DFT-r2SCAN gives trigonal Al2Ni3Ti [P-3m1, #164] (remark: 95% if the elements aren't told apart) a percentage of total facet area from the dominant form in the equilibrium morphology of 48.6 %.

r2SCAN+rVV10 gives Tb3P2S [Immm] (remark: 98% if the elements aren't told apart) a percentage of total facet area from the dominant form in the equilibrium morphology of 65 %.

DFT-r2SCAN predicts that tetragonal Fe5Ni2 [I4/mmm, #139] (remark: 32% if the elements aren't told apart) has a percentage of total facet area from the dominant form in the equilibrium morphology of 17 %.

r2SCAN+rVV10 predicts that Li9AgCd2 [P-1] (remark: 17% if the elements aren't told apart) has a percentage of total facet area from the dominant form in the equilibrium morphology of 12 %.

r2SCAN+rVV10 predicts that tetragonal GeSe3Tm4 [I4/mmm, #139] (remark: 90% if the elements aren't told apart) has a percentage of total facet area from the dominant form in the equilibrium morphology of 59 %.

r2SCAN+rVV10 gives orthorhombic Nd3Sb2Se [Immm, #71] (remark: 100% if the elements aren't told apart) a percentage of total facet area from the dominant form in the equilibrium morphology of 67 %.

r2SCAN+rVV10 gives tetragonal LiSc3Se4 [I4/mmm, #139] (remark: 100% if the elements aren't told apart) a percentage of total facet area from the dominant form in the equilibrium morphology of 68 %.

r2SCAN+rVV10 predicts that Cu2GeTe3 [Imm2] (remark: 50% if the elements aren't told apart) has a percentage of total facet area from the dominant form in the equilibrium morphology of 31 %.

DFT-r2SCAN gives V13Cr3 [Amm2] (remark: 45% if the elements aren't told apart) a percentage of total facet area from the dominant form in the equilibrium morphology of 29 %.

DFT-r2SCAN predicts that monoclinic C4Hf8N3 [C2/m, #12] (remark: 100% if the elements aren't told apart) has a percentage of total facet area from the dominant form in the equilibrium morphology of 33 %.

DFT-r2SCAN predicts that monoclinic Cu5Mn [C2/m, #12] (remark: 61% if the elements aren't told apart) has a percentage of total facet area from the dominant form in the equilibrium morphology of 28 %.

r2SCAN+rVV10 predicts that monoclinic Be2Se3Zn [Cc, #9] has a percentage of total facet area from the dominant form in the equilibrium morphology of 33 % and a sphericity of the Wulff shape of 0.905.

r2SCAN+rVV10 predicts that tetragonal Nd5Sb4Te [I4/m, #87] (remark: 100% if the elements aren't told apart) has a percentage of total facet area from the dominant form in the equilibrium morphology of 67 %.

DFT-r2SCAN predicts that Ca3Mn2O7 [Cmc21] has a percentage of total facet area from the dominant form in the equilibrium morphology of 40 % and a Wulff-averaged surface energy of 1.158 J m⁻².

r2SCAN+rVV10 predicts that rhombohedral AlCa2Mg3 [R-3m, #166] (remark: 67% if the elements aren't told apart) has a percentage of total facet area from the dominant form in the equilibrium morphology of 28 %.

DFT-r2SCAN gives monoclinic MoN6Zr5 [C2/m, #12] (remark: 93% if the elements aren't told apart) a percentage of total facet area from the dominant form in the equilibrium morphology of 60 %.

DFT-r2SCAN gives monoclinic Mo4W [C2/m, #12] (remark: 58% if the elements aren't told apart) a percentage of total facet area from the dominant form in the equilibrium morphology of 13 %.

DFT-r2SCAN gives monoclinic As4Mo3Ti [Pm, #6] (remark: 49% if the elements aren't told apart) a percentage of total facet area from the dominant form in the equilibrium morphology of 29 %.

DFT-r2SCAN gives Ni7PdSi8 [P-1] (remark: 20% if the elements aren't told apart) a percentage of total facet area from the dominant form in the equilibrium morphology of 10.8 %.

DFT-r2SCAN predicts that Hf4CN [Imma] (remark: 79% if the elements aren't told apart) has a percentage of total facet area from the dominant form in the equilibrium morphology of 53 %.

r2SCAN+rVV10 predicts that Zn3Te2Se [Cc] has a percentage of total facet area from the dominant form in the equilibrium morphology of 33 % and a sphericity of the Wulff shape of 0.90.

r2SCAN+rVV10 predicts that triclinic As2S4Sr [P1, #1] (remark: with most of the surface rearranged) has a percentage of total facet area from the dominant form in the equilibrium morphology of 19 % and a sphericity of the Wulff shape of 0.92.

r2SCAN+rVV10 predicts that CdZn2Te3 [Cc] has a percentage of total facet area from the dominant form in the equilibrium morphology of 33 % and a sphericity of the Wulff shape of 0.90.

r2SCAN+rVV10 gives rhombohedral CdLi6Pb [R-3m, #166] (remark: 35% if the elements aren't told apart) a percentage of total facet area from the dominant form in the equilibrium morphology of 26 %.